## Sc13Ni4Ga3 (space group P42/nmc)
r2SCAN results
bulk modulus K: 76 GPa